Task: estimate the r2SCAN result for GaAs (F-43m) with Te on 3.12% of the As sites (6.9×10²⁰ cm⁻³) (periodic array of neutral dopants, at the undoped r2SCAN lattice, no spin-orbit coupling) (remark: the same calculation in HSE06 missed its lab check).
Answer: rigid-band blue shift of the absorption edge of the undoped host at the same electron density 0.798 eV, m*_opt (undoped host, rigid bands, same electron concentration) 0.198 m0 and bare plasma energy for the same number of electrons in the rigid bands of the undoped host 2.19 eV

Q: What does TASK on r2SCAN geometries give for Mg-doped GaN (P63mc, 1.39% of Ga sites substituted, 6.1×10²⁰ cm⁻³) (periodic neutral impurities, r2SCAN lattice of the undoped host, spin-orbit coupling neglected) (remark: the same calculation in HSE06 missed its lab check)?
A: The absorption-edge blueshift is 0.168 eV, the hole optical effective mass is 1.54 m0 and the ħω_p is 0.739 eV.

Task: estimate the TASK on r2SCAN geometries result for Ga-site-doped GaAs (F-43m) with 8.1×10²⁰ Mg atoms per cm³ (3.7% of that sublattice) (periodic neutral impurities, r2SCAN lattice of the undoped host, spin-orbit coupling neglected) (remark: the same calculation in HSE06 missed its lab check).
Answer: rigid-band blue shift of the absorption edge of the undoped host at the same hole density 0.465 eV, optical hole mass with EF shifted rigidly in the undoped host bands to give the same hole count 0.404 m0 and unscreened plasma energy Ep for an equal density of holes in the frozen band structure of the undoped crystal 1.67 eV

Q: What does TASK on r2SCAN geometries give for As-site-doped GaAs (F-43m) with 8.1×10²⁰ Se atoms per cm³ (3.7% of that sublattice) (periodic neutral impurities, r2SCAN lattice of the undoped host, spin-orbit coupling neglected) (remark: the same calculation in HSE06 missed its lab check; the sampled k-points may miss some valleys)?
A: The blue shift of the absorption edge of the undoped host at the same electron concentration in jellium is 0.741 eV, the electron effective mass from the plasma frequency (undoped host in jellium, same n) is 0.213 m0 and the unscreened plasma frequency of the undoped host with the same number of electrons in a jellium background is 2.29 eV.